Computed values

When Pt2CuAl (P4/mmm, tetragonal) is calculated with r²SCAN, the unscreened plasma energy of the conduction electrons is 4.37 eV, the minimum unscreened ħω_p over polarizations is 3.84 eV, the energy of the lowest-lying plasmon is 18.61 eV, the plasmonic figure of merit −ε′/ε″ at 633 nm is 0.23, the total solar absorptance of an opaque surface is 38 % and the visible light transmittance of a 10 nm film is 22 %.

When Sc2RuAl (P4/mmm, tetragonal) is calculated with r²SCAN, the unscreened plasma energy of the conduction electrons is 4.60 eV, the minimum unscreened ħω_p over polarizations is 4.27 eV, the energy of the lowest-lying plasmon is 13.39 eV, the total solar absorptance of an opaque surface is 47 %, the visible light transmittance of a 10 nm film is 20 % and the width of the hyperbolic frequency range is 0.00 eV.

When NbV2Ga (P4/mmm, tetragonal) is calculated with r²SCAN, the unscreened plasma energy of the conduction electrons is 2.68 eV, the minimum unscreened ħω_p over polarizations is 2.36 eV, the energy of the lowest-lying plasmon is 19.21 eV, the total solar absorptance of an opaque surface is 43 %, the visible light transmittance of a 10 nm film is 15 % and the width of the hyperbolic frequency range is 0.00 eV.

We ran r²SCAN on ScPtAlSi (Cmc21, orthorhombic) and found that its unscreened plasma energy of the conduction electrons is 3.72 eV, its minimum unscreened ħω_p over polarizations is 3.56 eV, its energy of the lowest-lying plasmon is 17.62 eV, its total solar absorptance of an opaque surface is 47 %, its visible light transmittance of a 10 nm film is 21 % and its width of the hyperbolic frequency range is 0.00 eV.

When BaSr4Nb5O15 (P4/mmm) is calculated with r²SCAN, the unscreened plasma energy of the conduction electrons is 4.73 eV, the minimum unscreened ħω_p over polarizations is 4.65 eV, the energy of the lowest-lying plasmon is 2.21 eV, the spectral width of the transmission window above the plasmon is 0.57 eV, the plasmonic figure of merit −ε′/ε″ at 633 nm is 4.8 and the total solar absorptance of an opaque surface is 35 %.

We ran r²SCAN on Ca2IrCuN (P4/mmm, tetragonal) and found that its unscreened plasma energy of the conduction electrons is 4.77 eV, its minimum unscreened ħω_p over polarizations is 2.96 eV, its energy of the lowest-lying plasmon is 13.73 eV, its plasmonic figure of merit −ε′/ε″ at 633 nm is 0.39, its total solar absorptance of an opaque surface is 43 % and its visible light transmittance of a 10 nm film is 37 %.

We ran r²SCAN on LaScGa6 (P4/mmm, tetragonal) and found that its unscreened plasma energy of the conduction electrons is 5.95 eV, its energy of the lowest-lying plasmon is 13.91 eV, its plasmonic figure of merit −ε′/ε″ at 633 nm is 0.51, its total solar absorptance of an opaque surface is 28 %, its visible light transmittance of a 10 nm film is 14 % and its width of the hyperbolic frequency range is 0.00 eV.

When Sc4MgC2S (P-6m2, hexagonal) is calculated with r²SCAN, the unscreened plasma energy of the conduction electrons is 3.12 eV, the minimum unscreened ħω_p over polarizations is 0.64 eV, the energy of the lowest-lying plasmon is 12.80 eV, the total solar absorptance of an opaque surface is 58 %, the visible light transmittance of a 10 nm film is 36 % and the width of the hyperbolic frequency range is 0.19 eV.

We ran r²SCAN on Rh6AuZn5 (Immm, orthorhombic) and found that its unscreened plasma energy of the conduction electrons is 4.39 eV, its minimum unscreened ħω_p over polarizations is 3.97 eV, its energy of the lowest-lying plasmon is 18.22 eV, its plasmonic figure of merit −ε′/ε″ at 633 nm is 0.19, its total solar absorptance of an opaque surface is 34 % and its visible light transmittance of a 10 nm film is 26 %.

We ran r²SCAN on VNi2Pt (I4/mmm, tetragonal) and found that its unscreened plasma energy of the conduction electrons is 3.96 eV, its minimum unscreened ħω_p over polarizations is 3.61 eV, its energy of the lowest-lying plasmon is 22.40 eV, its plasmonic figure of merit −ε′/ε″ at 633 nm is 0.06, its total solar absorptance of an opaque surface is 33 % and its visible light transmittance of a 10 nm film is 8 %.

When ZrAuB (Cmcm, orthorhombic) is calculated with r²SCAN, the unscreened plasma energy of the conduction electrons is 4.17 eV, the minimum unscreened ħω_p over polarizations is 2.37 eV, the energy of the lowest-lying plasmon is 15.70 eV, the total solar absorptance of an opaque surface is 48 %, the visible light transmittance of a 10 nm film is 28 % and the width of the hyperbolic frequency range is 0.01 eV.

We ran r²SCAN on CaLa2Sn (P4/mmm, tetragonal) and found that its unscreened plasma energy of the conduction electrons is 3.53 eV, its minimum unscreened ħω_p over polarizations is 2.73 eV, its energy of the lowest-lying plasmon is 11.71 eV, its plasmonic figure of merit −ε′/ε″ at 633 nm is 0.17, its total solar absorptance of an opaque surface is 44 % and its visible light transmittance of a 10 nm film is 31 %.

We ran r²SCAN on Ba2GeSi3 (Fmmm) and found that its unscreened plasma energy of the conduction electrons is 4.29 eV, its minimum unscreened ħω_p over polarizations is 2.23 eV, its energy of the lowest-lying plasmon is 11.78 eV, its plasmonic figure of merit −ε′/ε″ at 633 nm is 0.43, its total solar absorptance of an opaque surface is 45 % and its visible light transmittance of a 10 nm film is 51 %.

When FeCo6Ge (P-6m2) is calculated with r²SCAN, the unscreened plasma energy of the conduction electrons is 4.57 eV, the minimum unscreened ħω_p over polarizations is 4.27 eV, the plasmonic figure of merit −ε′/ε″ at 633 nm is 0.26, the total solar absorptance of an opaque surface is 33 %, the visible light transmittance of a 10 nm film is 16 % and the average imaginary part of the interband relative permittivity (800–2500 nm) is 53.

We ran r²SCAN on Pt3In8Ga (Pm-3m) and found that its unscreened plasma energy of the conduction electrons is 5.98 eV, its energy of the lowest-lying plasmon is 12.41 eV, its plasmonic figure of merit −ε′/ε″ at 633 nm is 0.18, its total solar absorptance of an opaque surface is 29 %, its visible light transmittance of a 10 nm film is 19 % and its average imaginary part of the interband relative permittivity (800–2500 nm) is 43.

When Sc8P3Se4 (C2/m) is calculated with r²SCAN, the unscreened plasma energy of the conduction electrons is 2.83 eV, the minimum unscreened ħω_p over polarizations is 2.61 eV, the energy of the lowest-lying plasmon is 18.08 eV, the total solar absorptance of an opaque surface is 54 %, the visible light transmittance of a 10 nm film is 54 % and the width of the hyperbolic frequency range is 0.00 eV.

We ran r²SCAN on Y3Mg3IrPdCu (P-6, hexagonal) and found that its unscreened plasma energy of the conduction electrons is 3.23 eV, its minimum unscreened ħω_p over polarizations is 2.58 eV, its plasmonic figure of merit −ε′/ε″ at 633 nm is 0.37, its total solar absorptance of an opaque surface is 36 %, its visible light transmittance of a 10 nm film is 29 % and its average imaginary part of the interband relative permittivity (800–2500 nm) is 43.

When Y3Au7Al4 (C2/m, monoclinic) is calculated with r²SCAN, the unscreened plasma energy of the conduction electrons is 3.69 eV, the minimum unscreened ħω_p over polarizations is 2.97 eV, the energy of the lowest-lying plasmon is 12.94 eV, the plasmonic figure of merit −ε′/ε″ at 633 nm is 0.39, the total solar absorptance of an opaque surface is 37 % and the visible light transmittance of a 10 nm film is 28 %.

We ran r²SCAN on ScMg12 (I4/mmm) and found that its unscreened plasma energy of the conduction electrons is 4.52 eV, its minimum unscreened ħω_p over polarizations is 4.15 eV, its energy of the lowest-lying plasmon is 10.89 eV, its plasmonic figure of merit −ε′/ε″ at 633 nm is 1.1, its total solar absorptance of an opaque surface is 21 % and its visible light transmittance of a 10 nm film is 17 %.

When Mg4Sb2N (I4/mmm, tetragonal) is calculated with r²SCAN, the unscreened plasma energy of the conduction electrons is 3.08 eV, the minimum unscreened ħω_p over polarizations is 2.69 eV, the energy of the lowest-lying plasmon is 14.86 eV, the total solar absorptance of an opaque surface is 60 %, the visible light transmittance of a 10 nm film is 68 % and the width of the hyperbolic frequency range is 0.00 eV.

When YScPd4Sn2 (R-3m, rhombohedral) is calculated with r²SCAN, the unscreened plasma energy of the conduction electrons is 4.51 eV, the minimum unscreened ħω_p over polarizations is 4.05 eV, the energy of the lowest-lying plasmon is 12.85 eV, the plasmonic figure of merit −ε′/ε″ at 633 nm is 0.36, the total solar absorptance of an opaque surface is 45 % and the visible light transmittance of a 10 nm film is 41 %.

When Ba2Pd6AsP (R-3m, rhombohedral) is calculated with r²SCAN, the unscreened plasma energy of the conduction electrons is 2.74 eV, the minimum unscreened ħω_p over polarizations is 2.21 eV, the energy of the lowest-lying plasmon is 19.82 eV, the total solar absorptance of an opaque surface is 53 %, the visible light transmittance of a 10 nm film is 31 % and the width of the hyperbolic frequency range is 0.00 eV.

We ran r²SCAN on Ni2BiAs (Pbcm, orthorhombic) and found that its unscreened plasma energy of the conduction electrons is 4.91 eV, its minimum unscreened ħω_p over polarizations is 4.68 eV, its energy of the lowest-lying plasmon is 17.77 eV, its plasmonic figure of merit −ε′/ε″ at 633 nm is 0.61, its total solar absorptance of an opaque surface is 32 % and its visible light transmittance of a 10 nm film is 29 %.

We ran r²SCAN on SrAu4Sn6 (I-42m) and found that its unscreened plasma energy of the conduction electrons is 2.93 eV, its minimum unscreened ħω_p over polarizations is 2.38 eV, its energy of the lowest-lying plasmon is 12.23 eV, its plasmonic figure of merit −ε′/ε″ at 633 nm is 0.46, its total solar absorptance of an opaque surface is 31 % and its visible light transmittance of a 10 nm film is 18 %.

We ran r²SCAN on Cr2Ni9Sb (P4/mmm, tetragonal) and found that its unscreened plasma energy of the conduction electrons is 2.65 eV, its minimum unscreened ħω_p over polarizations is 2.08 eV, its energy of the lowest-lying plasmon is 14.75 eV, its plasmonic figure of merit −ε′/ε″ at 633 nm is 0.33, its total solar absorptance of an opaque surface is 35 % and its visible light transmittance of a 10 nm film is 17 %.

When ZrCuZnSn (Pmmm) is calculated with r²SCAN, the unscreened plasma energy of the conduction electrons is 4.81 eV, the minimum unscreened ħω_p over polarizations is 4.58 eV, the energy of the lowest-lying plasmon is 14.97 eV, the total solar absorptance of an opaque surface is 48 %, the visible light transmittance of a 10 nm film is 23 % and the width of the hyperbolic frequency range is 0.00 eV.

When Zr2Ni6Al (P-3m1, trigonal) is calculated with r²SCAN, the unscreened plasma energy of the conduction electrons is 3.52 eV, the minimum unscreened ħω_p over polarizations is 3.29 eV, the energy of the lowest-lying plasmon is 14.93 eV, the plasmonic figure of merit −ε′/ε″ at 633 nm is 0.15, the total solar absorptance of an opaque surface is 38 % and the visible light transmittance of a 10 nm film is 18 %.

We ran r²SCAN on ScPd4Au4 (I4/mmm, tetragonal) and found that its unscreened plasma energy of the conduction electrons is 5.14 eV, its minimum unscreened ħω_p over polarizations is 4.66 eV, its plasmonic figure of merit −ε′/ε″ at 633 nm is 0.26, its total solar absorptance of an opaque surface is 40 %, its visible light transmittance of a 10 nm film is 27 % and its width of the hyperbolic frequency range is 0.00 eV.

When Sc4Ru2Cu (R-3m, rhombohedral) is calculated with r²SCAN, the unscreened plasma energy of the conduction electrons is 3.23 eV, the minimum unscreened ħω_p over polarizations is 2.97 eV, the energy of the lowest-lying plasmon is 11.33 eV, the plasmonic figure of merit −ε′/ε″ at 633 nm is 0.15, the total solar absorptance of an opaque surface is 42 % and the visible light transmittance of a 10 nm film is 24 %.

When Pd2AgGa2 (P4/mbm, tetragonal) is calculated with r²SCAN, the unscreened plasma energy of the conduction electrons is 5.69 eV, the minimum unscreened ħω_p over polarizations is 5.39 eV, the energy of the lowest-lying plasmon is 12.35 eV, the total solar absorptance of an opaque surface is 40 %, the visible light transmittance of a 10 nm film is 27 % and the width of the hyperbolic frequency range is 0.00 eV.

When Ni2Pt (Cmcm) is calculated with r²SCAN, the unscreened plasma energy of the conduction electrons is 5.86 eV, the minimum unscreened ħω_p over polarizations is 5.64 eV, the plasmonic figure of merit −ε′/ε″ at 633 nm is 0.66, the total solar absorptance of an opaque surface is 27 %, the visible light transmittance of a 10 nm film is 18 % and the width of the hyperbolic frequency range is 0.00 eV.

We ran r²SCAN on Ti4Ru3Zn (Pmmm, orthorhombic) and found that its unscreened plasma energy of the conduction electrons is 3.41 eV, its minimum unscreened ħω_p over polarizations is 2.76 eV, its energy of the lowest-lying plasmon is 13.72 eV, its total solar absorptance of an opaque surface is 43 %, its visible light transmittance of a 10 nm film is 15 % and its width of the hyperbolic frequency range is 0.00 eV.